Computed values

Task: estimate the PET-MAD-S 1.6+D3(BJ) (machine-learned potential) result for InGaAlN3 (space group P3m1) (under biaxial strain of +1.5% in the (0001) plane, other dimensions fixed).
Answer: E_strained − E_unstrained 7.250 meV atom⁻¹ and mean biaxial stress (tension positive) 6.078 GPa

Task: estimate the GGA-PBE result for Ag3Cu3Sn2 (space group Pm) (remark: doubtful: it includes the strain energy of another functional's geometry).
Answer: formation energy per atom 0.06 eV per atom

Task: estimate the HSE06@PBE result for SiGe (space group R-3m) ([11-20] axis strained uniaxially by +1%).
Answer: calculated direct band gap 1.019 eV

Task: estimate the LDA result for SnSi2 (space group Fm-3m).
Answer: formation energy per atom 0.78 eV per atom

Task: estimate the GGA-PBE result for a 2D sheet of As4Se4BrClI2 (uniaxially strained by +2.25% along a shortest lattice vector, transverse dimensions unchanged) (remark: doubtful: the k-points may have missed a band edge, or a crossing of bands).
Answer: conduction band minimum below the vacuum level 4.15 eV

Q: What does GGA-PBE give for Ti3NbNi2Al6 (space group P2/m)?
A: The D(E) averaged from about 0.4 eV below to about 0.4 eV above E_F is 0.612 states/eV per atom.

Task: estimate the LDA result for Ta4GeAlC2 (space group P-6m2) (remark: doubtful: it includes the strain energy of another functional's geometry).
Answer: formation energy per atom -0.55 eV per atom

Task: estimate the GGA-PBEsol result for a 2D sheet of Mo3S4Te2 (uniaxially strained by +1.6% along a shortest lattice vector).
Answer: cell length a 3.306 Å, cell length b 16.73 Å, average nearest-neighbor distance 2.455 Å, vertical distance between the top and bottom atoms 3.506 Å, shortest center-to-vertex distance in the Mo coordination polyhedron 2.370 Å and largest Mo–ligand distance in the first coordination shell 2.702 Å

Task: estimate the GGA-PBEsol result for GaAlN2 (space group P4/mmm) (on the lattice of ScAlN2).
Answer: elastic stiffness constant C33 199.3 GPa and elastic stiffness constant C44 216.8 GPa

Task: estimate the r²SCAN result for In2Ga2AlAs5 (space group R3m) (R3m atomic arrangement with 14% mixed pairs).
Answer: calculated band gap 0.39 eV

Q: What does rSCAN give for HfPtSe4 (space group P2/m)?
A: The calculated band gap is 0.21 eV.

Task: estimate the PET-OMat-S (machine-learned potential) result for Zn4SnGeSi2N8 (space group P1) ((001) in-plane biaxial strain of -3%).
Answer: volume per atom 11.2 Å³/atom